Calculated properties

iron cobalt nickel boride Fe4CoNiB4 [C2/m, #12] / DFT (PBEsol) (remark: doubtful: the cell and its end members may not have kept one structure) / energy relative to the composition-weighted average of Fe2NiB2 and Fe2CoB2 in their Cmmm forms: 2.174 meV/atom